{"formula": "Y2Co2Ga", "sg": "Cmmm, orthorhombic", "xc": "PBEsol+DMFT", "maximum PM-phase persistent d-shell moment [μB]": 0.293, "maximum equal-time d-shell moment [μB]": 1.451, "quasiparticle mass enhancement factor m*/mb": 1.395}
{"formula": "In6AlSb7", "sg": "I-4m2", "case": "Ga substituting for In (site 1 of 3), 1 in 12", "xc": "r2SCAN", "energy of substitution [eV]": 0.09}
{"formula": "Ta6MoC7", "sg": "C2/m", "case": "V substituting for Ta (site 1 of 3), 1 in 18", "xc": "PET-OMat-S (machine-learned potential)", "energy of substitution [eV]": 0.35}
{"formula": "InAsS3", "case": "free-standing 2D crystal", "xc": "LDA", "electron affinity (EA) [eV]": 4.90}